Computed values

Crystal & System & Method & Result \\
\hline
gaseous Ti(SiH3)(OMe)3 & name: trimethoxo(silyl)titanium & ωB97X-D3(BJ) & Ti–Si interatomic distance 2.550 Å; distance from the titanium centre to a ligand oxygen atom 1.776 Å; narrowest O–Ti–O angle 115 degrees; largest O–Ti–O bond angle 116 degrees; oxygen–titanium–silicon angle 102 degrees \\
silyl-transfer reaction TiI4 + Si2Cl6 → Ti(SiCl3)I3 + SiCl3I in the gas phase & - & ωB97X-D3(BJ) & new Ti–Si bond length in the first product 2.49 Å; Mayer's bond order for the new titanium-silicon bond in the first-listed product 0.90; net atomic charge of Ti in the first product by Hirshfeld partitioning 0.17 e; r_Si–I (new bond in product 2) 2.39 Å; Mayer bond order of the new Si-I bond in the second product 1.24; Hirshfeld partial charge q(Si) in the second product 0.29 e \\
the product complex of the gas-phase reaction Ti(N(CH3)2)4 + cyclo[NHSiH2NHSiH2] → Ti(cyclo[NSiH2NHSiH2])(N(CH3)2)3 + HN(CH3)2 & singlet; second reactant: a molecular model of a silazane ring of two Si; surface modeled: silicon nitride & ωB97X-D3(BJ) & r_Ti–Si (extra reactant–reactant bond) 2.84 Å; Mayer bond order (MBO) of the additional Ti–Si bond linking the reactants 0.15; r_N–Si (extra reactant–reactant bond) 2.03 Å; Mayer bond order (MBO) of the additional N–Si bond linking the reactants 0.51; Hirshfeld fragment charge (first reactant) 0.37 e \\
the gas-phase silylation Ti(N(CH3)2)3Cp + Si2H6 → Ti(N(CH3)2)2(SiH3)Cp + SiH3N(CH3)2 & - & ωB97X-D3(BJ) & new Ti–Si bond length in the first product 2.55 Å; Mayer's bond order for the new titanium-silicon bond in the first-listed product 0.89; net atomic charge of Ti in the first product by Hirshfeld partitioning 0.32 e; r_Si–N (new bond in product 2) 1.72 Å; Mayer bond order of the new Si-N bond in the second product 1.11; Hirshfeld partial charge q(Si) in the second product 0.34 e \\